Calculated properties

| Formula | Space group | Functional | N(E) within ~0.4 eV of EF [states/eV per atom] |
|---|---|---|---|
| CuNiSc | I4mm | r2SCAN+rVV10 | 0.681 |